| compound | symmetry | system | functional | remark | result |
|---|---|---|---|---|---|
| Fe₃Ni₂ | Immm, orthorhombic | - | PBEsol | - | a-axis lattice constant 2.619 Å; length of lattice vector b 3.173 Å; c-axis length 13.14 Å; crystallographic density D_x 8.666 g/cm3; mean NN distance 2.421 Å; min. internuclear distance 2.409 Å |
| ordered Cd₀.₅Zn₀.₅S | Cmc2₁, orthorhombic | with -2% equibiaxial strain parallel to (101̄0) in the ordered crystal's frame | PBEsol | - | a-axis lattice constant 3.859 Å; length of lattice vector b 6.965 Å; c-axis length 12.80 Å |
| O₃ScY | C2/m, monoclinic | - | PBEsol | - | a-axis lattice constant 12.06 Å; length of lattice vector b 3.280 Å; c-axis length 6.991 Å |
| TaFe2 | P63/mmc | Ru substituting for Fe (site 2 of 2), 12.5% Ru | PBEsol | doubtful | a-axis lattice constant 4.727 Å; c-axis length 7.842 Å; average nearest-neighbor distance at the 6-coordinate dopant site 2.459 Å; volume change per atom 2.693 % |